First-principles data

At the r2SCAN meta-GGA level, the (100) surface of In3BiTe4 (I4/mmm) (9.4 Å film) shows a surface energy of 0.25 J/m².
At the HSE06 hybrid DFT level, the hexagonal B1 Mg3 N3 (0001) surface (P6$_3$/m, #176) (6.7 Å thin film) shows a surface energy of 0.71 J/m².
According to DFT (PBEsol), the tetragonal Ag5 Se4 (101) surface (I4/m, #87) (11.8 Å thin film) (remark: doubtful: the cells may differ in a second way, such as a distortion that only some of them made, so their differences needn't come from the stated change) has a surface energy of 0.08 J/m².
According to r2SCAN meta-GGA, the (100) surface of FrGaP (Immm) (7.7 Å film) has a surface energy of 0.67 J/m².
At the HSE06 hybrid DFT level, the tetragonal B1 Nb1 V1 (001) surface (I4/mmm, #139) (6.5 Å thin film) (remark: doubtful: it includes the strain energy of another functional's geometry) shows a surface energy of 3.15 J/m².
According to DFT (PBEsol), the monoclinic Co1 Sc5 (100) surface (C2/m, #12) (20.3 Å thin film) has a surface energy of 1.17 J/m².
According to HSE12s, the tetragonal P1 V3 (100) surface (I-4, #82) (11.6 Å thin film) (remark: doubtful: it includes the strain energy of another functional's geometry) has a surface energy of 2.62 J/m².
At the r²SCAN+SOC level, the monoclinic C2 Hf1 N3 Ti4 (001) surface (C2/m, #12) (9.7 Å thin film) (remark: doubtful: it includes the strain energy of another functional's geometry) shows a surface energy of 2.54 J/m².
At the r²SCAN+rVV10 level, the tetragonal Nb1 Pd4 (100) surface (I4/m, #87) (12.5 Å thin film) shows a surface energy of 2.46 J/m².
At the rigid-ion Morse (force field) level, the (100) surface of Sn2GeSiO8 (Imm2) (9.7 Å film) shows a surface energy of 1.53 J/m².
According to optB88-vdW, the trigonal C1 Ta1 Ti1 (11-20) surface (P3m1, #156) (4.6 Å thin film) (remark: doubtful: it includes the strain energy of another functional's geometry) has a surface energy of 3.22 J/m².
At the MACE-MPA-0 (machine-learned potential) level, the trigonal Ir1 Pd2 Te6 (10-10) surface (P-31m, #162) (18.5 Å thin film) shows a surface energy of 0.48 J/m².
At the r2SCAN meta-GGA level, the tetragonal As1 F1 La1 Rh1 (100) surface (P4/nmm, #129) (12.0 Å thin film) shows a surface energy of 1.03 J/m².
At the r²SCAN+SOC level, the trigonal Al2 Gd1 Si2 (11-20) surface (P-3m1, #164) (4.2 Å thin film) (remark: doubtful: it includes the strain energy of another functional's geometry) shows a surface energy of 1.14 J/m².
According to r²SCAN+SOC, the (110) surface of ZrAu2Al (Fm-3m) (4.6 Å film) has a surface energy of 1.32 J/m².
According to r2SCAN meta-GGA, the (110) facet of ceria (CeO$_2$) (Fm-3m, #225) (9.5 Å thin film) has a surface energy of 1.24 J/m². When CeO2 (Fm-3m) is measured, the mean surface energy is 1.16 J/m² (surface enthalpy, anhydrous surface, averaged over facets, calorimetry on nanoparticles).
At the r²SCAN+rVV10 level, the cubic Co1 Mn1 Ru1 V1 (110) surface (F-43m, #216) (8.2 Å thin film) (remark: doubtful) shows a surface energy of 2.84 J/m².
At the DFT (PBEsol) level, the monoclinic Ga1 In1 Ti4 (100) surface (C2/m, #12) (13.5 Å thin film) shows a surface energy of 2.37 J/m².
At the DFT (PBEsol) level, the rhombohedral Br1 Eu2 P1 (10-10) surface (R-3m, #166) (3.6 Å thin film) shows a surface energy of 0.88 J/m².
At the DFT (PBEsol) level, the orthorhombic Cu5 Rh1 (100) surface (Cmmm, #65) (5.5 Å thin film) shows a surface energy of 2.04 J/m².
According to MACE-MPA-0 (machine-learned potential), the monoclinic La2 Mg1 O6 Pt1 (010) surface (P2$_1$/c, #14) (11.3 Å thin film) has a surface energy of 1.22 J/m².
At the r2SCAN meta-GGA level, the rhombohedral C2 Hf3 N2 Zr1 (11-20) surface (R3m, #160) (4.8 Å thin film) shows a surface energy of 3.54 J/m².
According to DFT (PBEsol), the hexagonal Au1 La2 Si2 Zn1 (11-20) surface (P-6m2, #187) (4.3 Å thin film) has a surface energy of 1.31 J/m².
According to EAM (force field), the (100) surface of Ag4Cu (Cmcm) (4.0 Å film) has a surface energy of 0.98 J/m².
According to MEAM (force field), the (111) surface of PtCu3 (Pm-3m) (4.2 Å film) has a surface energy of 1.37 J/m².
According to DFT (PBEsol), the trigonal Bi2 Cl9 Cs3 (0001) surface (P321, #150) (9.4 Å thin film) has a surface energy of 0.05 J/m².
At the PET-MAD-S 1.6 (machine-learned potential) level, the orthorhombic Ca1 Cu1 O2 (110) surface (Cmmm, #65) (13.5 Å thin film) shows a surface energy of 1.39 J/m².
At the DFT (PBEsol) level, the orthorhombic Ag1 Al3 (001) surface (Pmmn, #59) (11.1 Å thin film) shows a surface energy of 1.09 J/m².
According to HSE06 hybrid DFT, the orthorhombic I3 In2 Na1 (001) surface (Immm, #71) (21.5 Å thin film) has a surface energy of 0.09 J/m².
According to r2SCAN meta-GGA, the tetragonal Cu1 Ni1 Pt1 Ta1 (100) surface (I-4m2, #119) (5.7 Å thin film) has a surface energy of 2.55 J/m².
According to PET-OMat-S (machine-learned potential), the (100) surface of CaAuBiSe3 (P21/m) (15.1 Å film) has a surface energy of 0.35 J/m².
According to HSE06 hybrid DFT, the orthorhombic Al1 La1 Pt1 (001) surface (Pnma, #62) (7.8 Å thin film) (remark: doubtful: it includes the strain energy of another functional's geometry) has a surface energy of 1.30 J/m².